Calculated properties

F-substituted H/4H-SiC(000-1) (one H atop each outermost C, 6.1 H per nm² replaced), reaction H(surface) + HF(g) → F(surface) + H2(g), 0.98 nm² cell
functional: rev-vdW-DF2//r2SCAN+rVV10
remark: r2SCAN+rVV10 missed its lab check on metals; a rebuilt layer, which a real surface needn't reach; on the hexagonally stacked one of this polytype's two terraces
mean energy of reaction for building up this coverage from zero: 0.41 eV
average ΔE of reaction over the coverage range from 3.1 per nm² to the present coverage: -0.46 eV

Ge(100)-(2×1) whose dimer atoms each bear one Cl, after 6.3 O per nm² have adsorbed, reaction H2O(g) → O(surface) + H2(g), 1.28 nm² cell
functional: RPBE//r2SCAN+rVV10
remark: r2SCAN+rVV10 missed its lab check on metals; a rebuilt layer, which a real surface needn't reach
mean energy of reaction for building up this coverage from zero: 0.42 eV

GaN(0001) with 75% of the surface Ga atoms terminated by NH2 and 25% by NH3, after replacement of 5.7 NH2/nm² with Br, reaction NH2(surface) + HBr(g) → Br(surface) + NH3(g), 1.05 nm² cell
functional: r2SCAN+rVV10
remark: not checked against measurements; a rebuilt layer, which a real surface needn't reach; the polar slab has an unscreened field
mean energy of reaction for building up this coverage from zero: -0.96 eV
average ΔE of reaction over the coverage range from 2.9 per nm² to the present coverage: -0.80 eV